First-principles data

Q: What does Kwant, on bands from HSE06 with spin-orbit coupling give for Ca2NH (Fd-3m) (remark: or less)?
A: The tunnelling current at a reverse bias of 0.3 V is -6 log₁₀ of A/cm².

Q: What does Kwant, on bands from HSE06 with spin-orbit coupling give for RbCuBr2 (C2/c, no. 15) (donors: 10, acceptors: 10, bias: 0.3)?
A: The tunnelling current at a reverse bias of 0.3 V is -2.2 log₁₀ of A/cm² and the tunnelling resistance at zero bias is 4.15 log₁₀ of Ω cm².